DFT results

[PBE] hexagonal diamond Si (P63/mmc), +1% biaxial strain in the (10-10) plane, other dimensions held: calculated E_g^dir = 0.950 eV [measured: unstrained Si (Fd-3m): smallest direct gap 3.5 eV (approximate value)]
[HSE06@PBE] In₂GeSiO₇ (Cm, no. 8): calculated E_g^dir = 4.321 eV
[mBJ] Mg2Zn3O5 (R3m), -1% uniaxial strain along [0001]: calculated E_g^dir = 3.108 eV [measured: Zn0.6Mg0.4O (alloy, wurtzite, P63mc): optical gap 4.35 eV (film, 298 K, direct-gap plot, excitonic edge, barrier layer, optical transmittance)]
[r2SCAN] CsLiTa₂O₆ (Pmm2, no. 25): calculated E_g^dir = 3.961 eV